Calculated properties

- Ti3MoRu2 (space group P4/mmm): r²SCAN DOS within ~0.4 eV of EF 0.655 states/eV per atom
- SrZnO2 (space group Pna21), H_O (site 1 of 2), 1-in-16 replacement: r²SCAN (remark: doubtful: the cells may differ in a second way, such as a distortion that only some of them made, so their differences needn't come from the stated change) cell length a 6.452 Å, lattice parameter b 6.718 Å, c-axis lattice parameter 5.605 Å, mean dopant-site bond length (CN = 2) 1.828 Å, change in cell volume per atom -3.922 %